DFT results

Formula, Case, Theory, Remark, "Dissociation constant (pKa, 25 °C)"
reaction [In(HO2)(H2O)5]²⁺ ⇌ [In(HO2)(OH)(H2O)4]⁺ + H⁺ in aqueous solution, "ligand, in any protonation state: peroxide", r2SCAN-D4/SMD//B3LYP-D4 with 12 explicit outer waters, the same calculation in ωB97M-V/SMD missed its lab check; the method's mean absolute error on like measurements is 2.6 log units, 3.0